Calculated properties

Ga2HfCl4F2 [C2/m, No. 12] / r²SCAN+rVV10 / effective hole mass 15° away from the [10−1] direction: 0.89 m₀ / b-axis hole effective mass: 4.2 m₀ / effective hole mass 23° away from the [101] direction: 5.6 m₀